## ordered Ta0.5Nb0.5W0.5Mo1.5 [Pm]
r2SCAN results
mean first-shell distance ⟨R⟩ for the Mo site: 2.939 Å